{"compound": "Ta", "space_group": "Im-3m", "system": "(110)[1-10] shear loading, all other σ_ij = 0", "method": "r²SCAN", "volume change (at 1.4% shear strain) [%]": 0.0, "volume change (at 3.5% shear strain) [%]": 0.0, "volume change (at 7% shear strain) [%]": 0.2, "volume change (at 8.8% shear strain) [%]": 0.2, "volume change (at 9.6% shear strain) [%]": 0.3, "volume change (at 10.5% shear strain) [%]": 0.4}
{"compound": "hexagonal GeO2", "system": "N_O, q = 0, S = 1/2, approximately C1 symmetry", "method": "DD-PBE0 on HSE06 geometries", "net spin on all the Ge atoms [electrons]": 0.00, "net spin on all the N atoms [electrons]": 0.93, "net spin on all the O atoms [electrons]": 0.06}
{"compound": "gaseous AlH2(CH3CH(CH3)O)", "system": "10 Pa in a N2 background of 100 Pa", "method": "unimolecular rate theory on ωB97M-V//PBE0-D3(BJ)", "remark": "this method missed its lab check on main-group rates", "log10 of an upper bound on the total one-step unimolecular decomposition rate in s⁻¹ (100 °C)": -8.1, "log10 of an upper bound on the total one-step unimolecular decomposition rate in s⁻¹ (200 °C)": -2.7, "log10 of an upper bound on the total one-step unimolecular decomposition rate in s⁻¹ (300 °C)": 0.8, "log10 of an upper bound on the total one-step unimolecular decomposition rate in s⁻¹ (400 °C)": 2.8, "temperature at which an upper bound on the total one-step unimolecular decomposition rate reaches 0.01 s⁻¹ [°C]": 215}
{"compound": "adsorbate-free Mo(110)", "system": "C atom (bonded to 3 H and C) of intact adsorbed EtOH, 0.89 nm⁻² coverage", "method": "RPBE ΔSCF on r²SCAN+rVV10 geometries", "remark": "not checked against measurements", "core-level C 1s binding-energy shift (relative to C bonded to 3 H and C in gaseous EtOH, after adding the adsorbate-free surface's work function) [eV]": -0.62}
{"compound": "one B atom filling a single Al vacancy 4.2 Å beneath the Al/Ru-terminated (110) facet of RuAl", "method": "r²SCAN+rVV10 on rescaled rev-vdW-DF2 geometries", "remark": "the same calculation in rev-vdW-DF2 missed its lab check on pure metals; the slab may have a lower magnetic state", "substitution energy (B taken from gaseous BH3 minus 3/2 H2, Al returned to solid Al) [eV]": 1.16}
{"compound": "zinc-blende Ge0.5Si0.5", "space_group": "F-43m", "system": "Pb_Ge", "method": "r²SCAN with HSE06 band edges", "only stable charge [e]": 0.00}
{"compound": "gas-phase reaction Ru(C2H5)Cp(CO)2 + SiH(NH2)3 → RuH(C2H5)(CO)2 + Si(NH2)3(cyclo[CHCHCHCHCH])", "system": "second reactant: a molecular model of a hydride on nitride; surface modeled: silicon nitride", "method": "PBE0-D3(BJ)//ωB97X-D3(BJ)", "remark": "not checked against measurements; the saddle lies below the separated products; another of the model's groups binds in the highest saddle, which may lie too low", "activation enthalpy at 298 K (from separated reactants, singlet path) [kJ/mol]": 137.0}
{"compound": "dissociative electron ionisation of an isolated GaH2(OH2) molecule into GaH(OH2)⁺, atomic hydrogen and 2 outgoing electrons", "method": "ωB97M-V//ωB97X-D3(BJ)", "remark": "not checked against measurements", "thermochemical threshold energy at 0 K [eV]": 9.11}
{"compound": "gas-phase ion-pair formation e⁻ + Sn(allyl) → Sn⁺ + allyl⁻ + e⁻", "method": "CCSD(T)//ωB97X-D3(BJ)", "remark": "not checked against measurements", "thermochemical threshold energy at 0 K [eV]": 8.70}
{"compound": "aqueous conversion of [Cu(CH2N5)(H2O)5]⁺ (octahedral, doublet, ligand bound by 1 ring N) to [Cu(CH2N5)(H2O)4]⁺ (square pyramidal, doublet, ligand bound by 1 ring N)", "system": "balanced by liquid water; ligand, in any protonation state: 5-aminotetrazolate", "method": "ωB97M-V/SMD//B3LYP-D4 with no outer waters", "remark": "not checked against measurements", "standard Gibbs energy change at 25 °C [kJ/mol]": 1.8}
{"compound": "perovskite SrTiO3 with 1 Ti replaced by Zn and 2 Sr by La in a supercell of 8 formula units", "system": "most stable of the configurations tested, unstressed, P1 space group", "method": "r²SCAN+rVV10", "remark": "not checked against measurements", "mean bond length of Zn [Å]": 2.050, "shortest bond of Zn [Å]": 2.024, "effective coordination number of Zn": 6, "largest displacement of Zn from its ideal site [Å]": 0.05, "largest displacement of O from its ideal site [Å]": 0.32}
{"compound": "gas-phase reaction InMe2(NHtBu) → InMe2(NH2) + Me2C=CH2", "method": "ωB97M-V//PBE0-D3(BJ)", "remark": "not checked against measurements", "activation enthalpy at 298 K (one step) [kJ/mol]": 268.7, "Gibbs energy of activation at 298 K and 1 bar (one step) [kJ/mol]": 267, "Gibbs energy of activation at 500 K and 1 bar (one step) [kJ/mol]": 267, "Gibbs energy of activation at 700 K and 1 bar (one step) [kJ/mol]": 267}
{"compound": "P21/c Hf0.5Zr0.5O2 co-doped with 3.12% La and 3.12% Al on the cation sublattice, charge-compensated by vacancies on 1.56% of O sites", "system": "zero stress, one Hf15Zr15LaAlO63 special quasirandom structure (SQS)", "method": "LDA", "remark": "not checked against measurements", "mean optical permittivity": 5.08}
{"compound": "CdTe", "space_group": "F-43m", "system": "90° Shockley partial dislocation, b = 1/6⟨112⟩, line direction ⟨110⟩, slip plane (111), lowest-energy core found, periodic dislocation dipole, core separation 21 Å", "method": "dielectric-dependent r²SCAN hybrid on r²SCAN geometries", "remark": "not checked against measurements; the cell has little or no gap, so it may not be converged; a split core, whose energy depends on the cell", "line energy (core, elastic and stacking fault parts, mean of the Cd and Te cores) [eV/Å]": 0.355}
{"compound": "reaction of adsorbed WH with adsorbed H to give adsorbed W and adsorbed H2 on the (110) surface of tungsten", "method": "rev-vdW-DF2", "remark": "this method puts whole depositions too far uphill", "reaction energy (each species adsorbed separately) [eV]": 0.77}
{"compound": "second intermediate in the aqueous cleavage of the Al-O bond of [Al(OH)3-OSi(OH)3]⁻ (a cluster model of a silicate of Al) by H3PO4", "system": "3 further explicit waters, etchant at 1 mol/L, a path on which the metal first binds the new group; at this point: with the bond whole and a new group other than water on the metal", "method": "B3LYP-D4/C-PCM", "Al-O distance (bond to the leaving group) [Å]": 2.043}
{"compound": "Ga vacancy with added H near the interface of amorphous SiO2 on amorphous InGaZnO4", "system": "2.6 Å into the a-InGaZnO4 from interface 1", "method": "HSE06", "remark": "one site in one model; the defect moves or rebonds away from this site; includes a wider rearrangement of the stack; an unsure charge correction; not checked against measurements", "binding energy (positive if bound) relative to a free H atom (charge +3 before and after) [eV]": 5.45, "binding energy (positive if bound) relative to a free H atom (Fermi level at the VBM of amorphous InGaZnO4) [eV]": 5.45}
{"compound": "C diffusion along the Σ5 (001) twist grain boundary in fcc Rh", "method": "PBEsol", "remark": "the same calculation in r2SCAN missed its lab check", "activation energy including any defect formation (along [310]) [eV]": 1.41}
{"compound": "hydrogenated amorphous silicon carbide (SiC:H) with 42% H (modelled as Si40C44H60)", "system": "reaction Si-CH3 + H2O → Si-OH + CH4 of one molecule with one Si-CH3 bond, at one 1.88 Å bond picked as typical, with the attacked Si bonded to 1 H and 3 C, and the leaving C to 3 H and 1 Si at angles of 109°, 111° and 115° to the bond, in the product", "method": "r²SCAN+rVV10", "remark": "the glass is a bond-switching model", "distance from the attacked Si to the molecule's O [Å]": 1.67}
{"compound": "a-InGaZnO4 model prepared by cooling at 3 K/ps", "system": "96 O atoms, quenched structure 3, no defects", "method": "LAK on r²SCAN geometries", "remark": "such values missed their lab check; a learned potential made the glass", "mean size of the quadrupole coupling C_Q of ¹⁷O (over all) [MHz]": 3.43, "mean size of the quadrupole coupling C_Q of ¹⁷O (over the 44 bonded to 3 metals) [MHz]": 4.31, "mean size of the quadrupole coupling C_Q of ¹⁷O (over the 52 bonded to 4 metals) [MHz]": 2.68}
{"compound": "P21/c Hf0.75Zr0.25O2 with 12.5% of the cations replaced by La, charge-balanced by O vacancies at 3.12% site concentration", "system": "zero stress, one Hf21Zr7La4O62 special quasirandom structure (SQS)", "method": "r²SCAN+rVV10", "remark": "not checked against measurements", "Hill bulk modulus [GPa]": 176, "Hill shear modulus [GPa]": 83}
{"compound": "W_Zr defect 1.1 Å beneath the Si-terminated (021) surface of ZrSi2", "system": "axes c < a < b", "method": "r²SCAN+rVV10 on rescaled rev-vdW-DF2 geometries", "remark": "the same calculation in rev-vdW-DF2 missed its lab check on pure metals", "substitution energy (W taken from solid W, Zr returned to solid Zr) [eV]": 1.87, "segregation energy (from the like site 4.6 Å deep, negative if this site is favored) [eV]": -0.69}
{"compound": "Cl-terminated Ge(100)-(2×1), one Cl per dimer atom", "system": "etch step H(g) → H (on its neighbour Ge), with the surface's Ge-Ge parted (the first reaction of H• near the Ge-Ge back bond of (*Ge)2GeCl2; once the site has reacted with 1 Cl2), 1.28 nm² supercell", "method": "rev-vdW-DF2//r²SCAN+rVV10", "remark": "r2SCAN+rVV10 missed its lab check on barriers; a lower path may exist; another bond may react more easily; includes the strain of a crowded layer; semilocal DFT tends to lower or remove radicals' barriers; the saddle may be that of another motion", "activation barrier (from the adsorbed state) [eV]": 0.02, "transition-state energy (relative to the separated reactants) [eV]": -0.06, "reverse barrier [eV]": 1.18, "overall barrier (largest rise from any state to a later one) [eV]": 0.02}
{"compound": "gas-phase dissociative electron attachment e⁻ + Ge(OH)(acac) → Ge(OH)⁻ + acac", "system": "acac: acetylacetonato", "method": "PBE0-D3(BJ)//ωB97X-D3(BJ)", "remark": "not checked against measurements", "thermochemical threshold energy at 0 K [eV]": 3.33}
{"compound": "gaseous Sc(guan)3", "system": "guan: N,N'-diisopropyl-2-dimethylamidoguanidinato", "method": "PBE0-D3(BJ)", "dipole moment [D]": 0.00, "HOMO energy [eV]": -5.44, "computed HOMO-LUMO gap [eV]": 5.20, "zero-point energy [kJ/mol]": 2286.6, "standard entropy at 298 K [J/(mol K)]": 1073, "harmonic wavenumber of the strongest infrared band [cm-1]": 1562}
{"compound": "B1 MgO", "system": "V_Mg–F_O pair, lowest formation energy configuration for each q", "method": "DD-r²SCAN", "remark": "the supercell may bias an open shell's anisotropy; not checked against measurements", "slope of the formation energy with tensile biaxial strain in the (001) plane (charge 0, minimum over orientations) [meV/%]": -78, "slope of the formation energy with tensile biaxial strain in the (001) plane (charge 0, maximum over orientations) [meV/%]": -7, "slope of the formation energy with tensile strain under uniaxial stress along [110] (charge 0, minimum over orientations) [meV/%]": -37, "slope of the formation energy with tensile strain under uniaxial stress along [110] (charge 0, maximum over orientations) [meV/%]": -3}
{"compound": "aqueous Si(OH)2F-OSiH3 + H2SO4 reaction (Si–O cleavage, SiO2 cluster model)", "system": "extra explicit H2O: 3, etchant: 1 mol/L, preassociated, mechanism: associative", "method": "ωB97M-V/C-PCM//B3LYP-D4", "remark": "this method missed its lab check", "Gibbs energy of the product complex relative to the separated reactants (25 °C) [kJ/mol]": 40.6}
{"compound": "bare Co(0001) substrate", "system": "ordered monolayer of the sulfonic acid C8H18O3S (R-SO3H → RSO3* + ½ H2, R = octyl), 4.76 molecules/nm², 1 per cell", "method": "optB88-vdW on rev-vdW-DF2 geometries", "remark": "this kind of calculation missed its lab check; such changes were mostly too negative; noisy by about 0.05 eV", "change in work function on coating [eV]": -0.76}
{"compound": "first transition state in the aqueous oxidation of the Ge-Si bond of Ge(OSiH3)2(SiH3)-SiH3 (a cluster model of SiGe under its native oxide) by H2O2", "system": "3 further explicit waters, etchant at 1 mol/L, multistep oxidation; at this point: Si-O forms, Ge-Si breaks and H transfer", "method": "B3LYP-D4/C-PCM", "Ge-Si distance (bond to the leaving group) [Å]": 2.595, "magnitude of the imaginary frequency [cm-1]": 176}
{"compound": "aqueous [Ni(C9H6NO)(H2O)4]⁺ ion", "system": "octahedral, triplet, ligand bound by 1 phenolic O and 1 ring N; ligand, in any protonation state: 8-hydroxyquinolinate", "method": "ωB97M-V/SMD//B3LYP-D4 with no outer waters", "Wiberg bond order from Ni to the ligand's phenolic O": 0.23, "Wiberg bond order from Ni to the ligand's ring N": 0.23, "lowest Wiberg bond order from Ni to water": 0.14, "highest Wiberg bond order from Ni to water": 0.15}
{"compound": "an O vacancy with added NH near the interface of HfO2/SiO2 on Si0.75Ge0.25(001) strained to Si", "system": "0.1 Å into the amorphous SiO2 from interface 1, the upper (001) face of Si0.75Ge0.25 against SiO2", "method": "HISS", "remark": "one site in one model; shallow levels aren't counted", "stable charge across the gap of Si0.75Ge0.25 [e]": 0.00}
{"compound": "a-Al2O3 with a surface OH coverage of 7.2 per nm²", "system": "MoO2Br2 adsorbed on a full inhibitor layer of aniline (bound by aniline + OH* → C6H6N* + H2O; 4.5 per nm²), surface cell area 1.11 nm²", "method": "optB88-vdW//r²SCAN+rVV10", "remark": "not checked against measurements; one patch of a glass that a learned potential made; the slab has a lower form", "molecular adsorption energy (negative if bound) [eV]": -0.41}